DFT results

At the TASK on r2SCAN geometries level, F-43m AlSb with [Se_Sb] = 1.1×10²¹ cm⁻³ (6.25% of Sb sites) (non-SOC calculation, ordered array of charge-neutral dopants, undoped r2SCAN+rVV10 cell parameters) (remark: the same calculation in HSE06 missed its lab check; the mass is rough, as the band is strongly mixed; the sampled k-points may miss some valleys) shows an electron optical mass of 0.455 m0 and an ω_p (unscreened) of 1.80 eV.

According to HSE06 hybrid DFT, near-interfacial H_i defect in an a-ZrO₂/a-Al₂O₃ stack (distance to interface 2 = 1.6 Å, in a-ZrO₂, CN(O) = 1 at q = +1, CN(Zr) = 2 at q = -1) (remark: one site in one model; its depth differs with its charge) has a total spin magnetization in charge state +1 of 0.00 μ_B, a shortest bond distance from the H atom, to a neighbouring O, charge state +1 of 0.965 Å and a q_IAO(H), charge state +1 of 0.38 e.

According to ωB97X-D3(BJ), gaseous Co(CO)2(NO)(NMe3) (name: dicarbonyl(nitrosyl)(trimethylamine)cobalt) has a net atomic charge of cobalt in the Hirshfeld scheme of 0.02 e, a Hirshfeld charge on each CO ligand of -0.02 e, a q_H(NO) of -0.22 e and a Hirshfeld charge on the trimethylamine ligand of 0.24 e.

At the r2SCAN meta-GGA level, C on O's site in wurtzite ZnO (space group P63mc) (remark: the spin is unsure; a lower state may be missing) shows a number of unpaired electrons (q = +5) of 1.